Crystal; System; Method; Remark; Result
amorphous hydrogenated silicon carbide (a-SiC:H) containing 42 at.% hydrogen (Si40C44H60 model); reaction Si-C + H2S → Si-SH + H-C of one molecule with one Si-C bond, for one 1.9 Å bond chosen for a low-energy transition state, attacked Si bonded to 4 C, leaving C bonded to 4 Si at 84°, 104° and 136° to that bond; PBE0-D3(BJ) on r2SCAN+rVV10 geometries; "the same calculation in r2SCAN+rVV10 missed its lab check on reaction energies; the glass is a bond-switching model"; reaction energy relative to the gas-phase molecule and the pristine glass (negative = exothermic) 0.43 eV
elementary step CH2CHCH2O* + * → CH2CHCH2* + O* on Ni(111); -; optB88-vdW//rev-vdW-DF2; not checked against measurements; reaction energy with each species adsorbed separately -0.60 eV
dissociation step *CCCH2CC(O)O → *CCH2CC(O)O + *C on the (100) facet of Ir; -; optB88-vdW//rev-vdW-DF2; not checked against measurements; reaction energy with each species adsorbed separately -0.55 eV
Si0.5Ge0.5(100)-(2×1):H (one H per dimer atom); "etch step (*Ge)SiH3 + *Ge-H → *Ge + *Ge + SiH4(g) (SiH4 leaving, with a neighbour's H; once the site has reacted with 2 H2), at the silicon atom originally bound to hydrogen at 1.48, 1.48 and 1.49 Å and to germanium at 2.39 Å, with the 2.39 Å bond being cleaved, 1.22 nm² slab model"; HSE06-D3(BJ)//r2SCAN+rVV10; "not checked against measurements; may include the relief of strain in an etched pit; one random arrangement of the alloy"; reaction energy to the adsorbed products, before desorption 0.93 eV
amorphous-phase Nb2O5; reaction Nb-O + NH3 → Nb-NH2 + H-O of one molecule with one Nb-O bond, a single typical 2 Å bond between the attacked Nb (bound to 6 O) and the leaving O (bound to 2 Nb, bond angle 148°); r2SCAN on r2SCAN+rVV10 geometries; "the same calculation in r2SCAN+rVV10 missed its lab check on reaction energies; a learned potential made the glass; other bonds change too; the search is unsure in glasses with a metal; the attacked bond doesn't fully break"; reaction energy relative to the gas-phase molecule and the pristine glass (negative = exothermic) 0.68 eV
COH* dissociating to CO* + H* on Al/Cu-terminated θ-CuAl2(101); -; RPBE//rev-vdW-DF2; not checked against measurements; reaction energy with each species adsorbed separately -0.83 eV
hydroxylated α-Al2O3(0001) surface (15.3 bridging OH nm⁻²); "reaction O-H* + O-GaMe2* → (O)2GaMe* + CH4 (later ligand exchange; following O-H* + GaMe3 → O-GaMe2* + CH4; the grafted Ga is bonded to one O and one OH of the surface), 1.37 nm² supercell"; rev-vdW-DF2//r2SCAN+rVV10; not checked against measurements; reaction energy to separated products at the most favorable site found -0.79 eV
dissociation of adsorbed AlH2(CH2CHCH2) into adsorbed AlH2 and CH2CHCH2 on the Al-terminated Ni2Al3(10-11) surface; -; r2SCAN+rVV10//rev-vdW-DF2; this method puts whole depositions too far uphill; reaction energy with each species adsorbed separately -0.24 eV
amorphous AlOF model; ligand transfer F* + HCOOH → HCOO* + HF, which hands HCOO to a top Al atom (originally bonded to 4 F and 2 O), 1.39 nm² supercell; HSE06-D3(BJ)//r2SCAN+rVV10; "not checked against measurements; one site of one small amorphous model; the starting site has a lower form"; reaction energy from the separated reactants to the separated products, in the surface's lowest form found -0.54 eV
reaction Al(Me-amd)(C2H5)* → Al(C2H5)* + Me-amd* on Al/Cu-terminated η2-CuAl(001) (axes b < c < a); Me-amd: N,N'-dimethylacetamidinate; r2SCAN+rVV10//rev-vdW-DF2; this method puts whole depositions too far uphill; reaction energy with each species adsorbed separately 0.63 eV
Si3N4 (amorphous, surface NH2: 4.3 nm⁻², surface NH: 4.3 nm⁻²); "etch step (*N)SiF3 + HF(g) → *NH + SiF4(g) (HF breaking the last Si-N back bond, with a neighbouring group of the surface as the proton's relay; once the site has reacted with 2 HF; the site also has a dative bond to *NH2), reactant geometry at Si: r(Si–F) = 1.61, 1.61, 1.63 Å and r(Si–N) = 1.73, 2.15 Å, scissile bond 1.73 Å, A_cell = 1.16 nm²"; HSE06-D3(BJ)//r2SCAN+rVV10; "not checked against measurements; its edge-sharing tetrahedra may be unusually reactive; one patch of a glass that a learned potential made; one site of one small amorphous model; the surface is metastable, as it has a lower form"; "reaction energy from separated reactants to separated products -0.34 eV; final-state energy relative to the separated reactants (products still adsorbed) -1.04 eV; desorption energy of the gas-phase product 0.69 eV"
step from cyclo[C(O)CCH2CHCHCCHCH]* and O* (initial state) to cyclo[C(O)CCHCHCHCCHCH]* and OH* (final state) on the Rh(100) facet; -; RPBE//rev-vdW-DF2; not checked against measurements; reaction energy with each species adsorbed separately -0.12 eV
amorphous SiBCN with 8 at.% H (Si28B24N54C8H10 model); reaction Si-C + CH3OH → Si-OCH3 + H-C of one molecule with one Si-C bond, for one 1.93 Å Si–C bond selected for low transition-state energy, attacked Si coordinated by 3 N and 1 C, leaving C by 2 B and 2 Si, at 95°, 112° and 129° to the breaking bond; rev-vdW-DF2 on r2SCAN+rVV10 geometries; "the same calculation in r2SCAN+rVV10 missed its lab check on reaction energies; the glass is a bond-switching model; other bonds change too; this glass's gap and easiest reactions may be those of defects"; reaction energy relative to the gas-phase molecule and the pristine glass (negative = exothermic) 0.08 eV
I-terminated Ge(100)-(2×1), one I per dimer atom; etch step (*Ge)2(*GeI)GeI + Br(g) → (*Ge)2GeIBr + *GeI• (Br• breaking the Ge-Ge dimer bond), 1.28 nm² supercell; HSE06-D3(BJ)//r2SCAN+rVV10; "not checked against measurements; a ligand bridges two atoms, which the equation doesn't show; its electronic state is in doubt; without the halogen atom's spin-orbit coupling"; reaction energy relative to the separated reactants -0.45 eV
bare beta-Ga2O3(010); ligand transfer O* + NbCl5 → O-NbCl4* + Cl*, which hands Cl to a top Ga atom (originally bonded to 3 O), 1.37 nm² supercell; r2SCAN+rVV10; "not checked against measurements; includes a rearrangement of the surface; the surface is metastable, as it has a lower form"; reaction energy relative to the separated reactants -4.48 eV
reaction Hf(CH3)Cp2* → Hf(CH3)(Cp)* + (Cp)* on Si-terminated HfSi(210) (axes b < c < a); -; r2SCAN+rVV10//rev-vdW-DF2; this method puts whole depositions too far uphill; reaction energy with each species adsorbed separately -0.50 eV
amorphous-phase SnO2; reaction Sn-O + HBr → Sn-Br + H-O of one molecule with one Sn-O bond, for one 2.04 Å Sn–O bond chosen for its low-energy transition state, attacked Sn coordinated by 6 O, leaving O by 3 Sn, Sn–O–Sn angles 100° and 121° to that bond; rev-vdW-DF2 on r2SCAN+rVV10 geometries; "the same calculation in r2SCAN+rVV10 missed its lab check on reaction energies; a learned potential made the glass; other bonds change too; the search is unsure in glasses with a metal; the molecule splits at another bond first; the attacked bond doesn't fully break"; reaction energy relative to the gas-phase molecule and the pristine glass (negative = exothermic) 0.58 eV
elementary step HCHO* → HCO* + H* on EtCp-covered Mo(110) (2.3 EtCp nm⁻²); supercell area of 1.75 nm²; optB88-vdW//rev-vdW-DF2; not checked against measurements; reaction energy with each species adsorbed separately -0.34 eV
dissociation of adsorbed SiH3Cl into adsorbed SiH2Cl and H on the I-covered, Si-terminated Mo3Si(110) surface (5.9 I nm⁻²); supercell area of 1.35 nm²; r2SCAN+rVV10//rev-vdW-DF2; not checked against measurements; reaction energy with each species adsorbed separately 0.60 eV
reaction Al(CH3CH(CH2)CH3)2(MeCp)* → Al(CH3CH(CH2)CH3)2* + (MeCp)* on Al-terminated D023-ZrAl3(110); -; optB88-vdW//rev-vdW-DF2; this method puts whole depositions too far uphill; reaction energy with each species adsorbed separately -0.67 eV
reaction TiCp2* → Ti(Cp)* + (Cp)* on N/Ti-terminated TiN(100); -; optB88-vdW//rev-vdW-DF2; this method puts whole depositions too far uphill; reaction energy with each species adsorbed separately 0.28 eV
Si(100)-(2×1):F with one F per dimer atom; "etch step (*Si)2(*SiF)SiF + F2(g) → (*Si)(*SiF)SiF2 + *SiF (F2 breaking the Si-Si back bond; doped with P; P in place of a subsurface Si, two bonds from the site), cell area 1.18 nm²"; r2SCAN+rVV10; "not checked against measurements; a state is metallic, and so sensitive to the k-mesh; for very heavy doping, and the dopant's effect is uncertain by about 0.1 eV"; product energy relative to the separated reactants -7.19 eV
clean (2×2)-reconstructed AlN(0001) with aluminum adatoms; "reaction GaCl3(g) → GaCl2* + Cl* (dissociative adsorption; GaCl2 goes to the Al rest atom and Cl to the Al adatom) at an adatom and the nearest rest atom (bare Al and bare Al), 1.00 nm² supercell"; HSE06-D3(BJ)//r2SCAN+rVV10; "not checked against measurements; other bonds change too"; reaction energy from separated reactants to product -4.46 eV
porous methylated silica glass (SiCOH) containing two CH3 groups per three Si (modeled by Si27C18O45H54); reaction Si-O + CH3OH → Si-OCH3 + H-O of one molecule with one Si-O bond, attack on Si bonded to 3 O and 1 C, cleaving one 1.64 Å bond to O that bridges 2 Si at 128°, site chosen for low TS energy; rev-vdW-DF2 on r2SCAN+rVV10 geometries; "the same calculation in r2SCAN+rVV10 missed its lab check on reaction energies; the glass is a bond-switching model"; reaction energy relative to the gas-phase molecule and the pristine glass (negative = exothermic) -0.33 eV